Calculations on non-polar orthorhombic (Pbcn) HfO2 with Zr on 50% of the cation sites, with the dopants filling adjacent cation planes in turn, normal to the polar phase's c axis (variable-cell relaxation to zero stress, Hf16Zr16O64 supercell) with DFT-LDA yield a min(a_pc, b_pc, c_pc) of 4.943 angstrom, a middle pseudocubic lattice parameter of 5.135 angstrom and a longest pseudocubic axis of 5.591 angstrom.